Computed values

rVV10 gives a Cr_In center (site 1 of 2) in epsilon-InSe (with 6.25% chromium) a net magnetic moment of the simulation cell (spin only) of 3 μ_B and a max. atomic spin moment m_s of 2.923 μ_B.
r2SCAN gives HfPtPd2 [Cmcm] a mean density of states in a window of roughly ±0.4 eV centred on E_F of 0.261 states/eV per atom.
r2SCAN+SOC gives Nb6PtB7 [C2/c] (distant dopant pair) a mean density of states in a window of roughly ±0.4 eV centred on E_F of 0.331 states/eV per atom.
r2SCAN+rVV10 predicts that Mg substituting for Bi (next to 6 Te) in Bi3Te2S [P-3m1] (1 in 18) (remark: doubtful) has a ΔE_sub of -1.3 eV.
r2SCAN+D3(BJ) gives a two-dimensional structure of VCdI4 [C2/m] (N = 2 layers) a calculated E_gap of 1.4 eV.
PET-OMat-S (machine-learned potential) gives an As_Ge center in half-Heusler VCoGe (substitution level 1/8) a ΔE_sub of -0.3 eV.
PBEsol predicts that CuBiO2 [P-1] (remark: doubtful: it relaxed to a cell whose proportions differ from the given one's by over 8%) has a calculated widest gap in the density of states around E_F of 0.610 eV and a calculated E_gap (HOMO-LUMO) of 0.610 eV.
LDA predicts that the (100) TiCo5 surface [Cmmm] (t_film = 7.0 Å) (remark: doubtful) has a workfunction of 4.7 eV.
r2SCAN predicts that a neutral Te_Mo center (site 1 of 2) in WMo2VTe8 [P1] (calculated in a cell of 24 atoms) has a mean density of states in a window of roughly ±0.4 eV centred on E_F of 0.414 states/eV per atom, a near-E_F spin polarization of -19.19 %, a net magnetic moment of the simulation cell (spin only) of 2.405 μ_B and a max. atomic spin moment m_s of 1.248 μ_B.
PBEsol predicts that a neutral V_Al center in YGa6Al [P4/mmm] (calculated in a cell of 64 atoms) has a mean density of states in a window of roughly ±0.4 eV centred on E_F of 0.401 states/eV per atom.
vdW-DF-cx predicts that the (110) Ag3GeS4 surface [Pmn2_1] (t_film = 10.2 Å) (remark: doubtful: the gap is so narrow that the bands may be crossed or inverted) has a calculated E_gap of 0.0 eV.
HISS+SOC gives IrIn2O6 [Pnnm] a mean density of states in a window of roughly ±0.4 eV centred on E_F of 0.207 states/eV per atom.
HSE06 gives a neutral V_K center (8-fold site) in K2As3 [Fmmm] (calculated in a cell of 30 atoms) a calculated widest gap in the density of states around E_F of 0.858 eV and a calculated E_gap (HOMO-LUMO) of 0.000 eV.
vdW-DF2 predicts that Co14Al23Ge [P1] has a mean density of states in a window of roughly ±0.4 eV centred on E_F of 0.548 states/eV per atom.
r2SCAN gives a neutral Al vacancy (next to 6 Al, 3 Cu and 3 Pt) in Pt2Cu3Al2 [R3m] (28-atom cell, from the pure elements) a formation enthalpy of 1.4 eV.
r2SCAN gives PbGe11O16 [C222] an effective mass of electrons of 0.57 m_e.